* monoclinic C12H6S6 in C2/c: r2SCAN+D3(BJ)-ATM+SOC CBM effective mass 2.13 m_e
* Cu3TaS3Te in R3m, -1% uniaxial strain along [1-100]: r2SCAN meta-GGA (remark: doubtful) CBM effective mass 1.13 m_e